Calculated properties

Crystal & Space group & System & Theory & Result \\
\hline
Ca3MgO4 & P4/mmm & neutral Ca vacancy (site 2 of 2), 32-atom cell & r2SCANh & calculated widest gap near the Fermi level 4.138 eV; calculated gap between filled and empty levels 0.000 eV; net spin moment of the cell 2 μB; largest spin moment on one atom 0.685 μB \\
hexagonal VNiGa & P6_3/mmc & - & PBEsol & density of states within about 0.2 eV of the Fermi level 1.018 states/eV per atom; shear modulus (Hill average) 75.92 GPa; Young's modulus (Hill average) 200.8 GPa; elastic constant C11 335.4 GPa; elastic constant C12 143.5 GPa; elastic constant C13 118.5 GPa \\
In4S2Se3Te & - & neutral Te-on-S antisite (site 1 of 2) in a sheet, 20-atom cell, from the pure elements & HSE06 & defect formation energy 0.65 eV \\
trigonal Hf2ZrW3N6 & P3 & - & PET-MAD-S 1.6 (machine-learned potential) & volume 11.6 Å³ per atom \\